compound & space group & system & functional & calculated band gap [eV] & measured \\
\hline
magnesium monoxide (MgO) & No. 216 & on the lattice of ZnO & HSE06 hybrid DFT & 5.32 & unstrained MgO (rock-salt, Fm-3m): band gap = 7.8 eV (approximate) \\
zinc monoselenide (ZnSe) & No. 186 & on the lattice of ZnS & HSE06+D3(BJ)-ATM & 3.01 & unstrained ZnSe (cubic, F-43m): band gap = 2.8 eV \\
gallium aluminum antimonide (GaAl$_2$Sb$_3$) & No. 119 & +0.5% uniaxial strain along [001] & PBE0 & 2.09 & - \\
cinnabar-type CdTe & P3121 & - & B3LYP & 0.99 & CdTe (phase not stated): band gap = 1.44 eV (298 K, one of two phases listed, phase not identified) \\
indium iron oxide (InFeO$_3$) & No. 167 & - & DFT (PBEsol) & 0.00 & - \\
Zn$_6$S$_2$Se$_3$Te & No. 156 & - & DFT-LDA & 0.30 & - \\
AlBNP & No. 187 & +2% uniaxial strain along [11-20] & PBE+D3(BJ) & 0.15 & - \\
PdRuCo$_8$ intermetallic & No. 10 & -3% biaxial strain in the (010) plane & rev-vdW-DF2 & 0.00 & - \\
potassium cobalt iodide (K$_2$CoI$_4$) & No. 11 & - & DFT (PBEsol) & 0.54 & - \\
ordered Hf$_{0.5}$Zr$_{0.5}$O$_2$ & No. 59 & - & GW (G₀W₀@PBE) & 5.85 & - \\
ordered W$_{0.5}$Mo$_{0.5}$Te$_2$ & No. 187 & +4.5% biaxial strain in the (0001) plane, other dimensions held & HSE06 hybrid DFT & 0.70 & - \\
NiCu$_5$ intermetallic & No. 12 & -1.5% biaxial strain in the (001) plane & DFT-LDA & 0.00 & - \\
ReMn$_5$Pt$_2$ intermetallic & No. 38 & -0.8% uniaxial strain along [001] & DFT (PBEsol) & 0.00 & - \\
ordered Hf$_{0.5}$Zr$_{0.5}$N & No. 187 & +3.6% uniaxial strain along [0001] & vdW-DF-C09 & 0.00 & - \\
cerium bismuth oxide (Ce$_2$BiO$_2$) & No. 139 & - & DFT (PBEsol) & 0.00 & - \\
NaLiMg2F6 & Amm2 & - & r2SCAN meta-GGA & 8.18 & - \\